DFT results

compound  space group  method  result
Ba1 Hg1 S4 Sn1  Ama2, orthorhombic  r²SCAN+SOC  valence-band spin splitting 0.00 meV; SOC-induced conduction-band spin splitting 0.00 meV
B3N3H12  Pbcm  r²SCAN+SOC  valence-band spin splitting 0.00 meV; spin-splitting coefficient α_VB 0.00 eV Å; SOC-induced conduction-band spin splitting 0.00 meV; conduction-band spin-splitting constant α 0.00 eV Å